First-principles data

PBEsol run on hexagonal IrCo6 [P-6m2, hexagonal], substitutional Pd impurity at the Co site (site 4 of 7), x_Pd = 2.08% finished: unit-cell parameter a = 2.543 Å, c-axis lattice parameter = 28.06 Å, mean distance between the dopant and its 12 nearest neighbours = 2.573 Å, relative variation of the volume per atom = 0.735 %
r²SCAN run on (100)-oriented tetragonal Sc2Ni2In surface [P4/mbm, tetragonal], 3.5 Å thick layer finished: work function Φ = 3.2 eV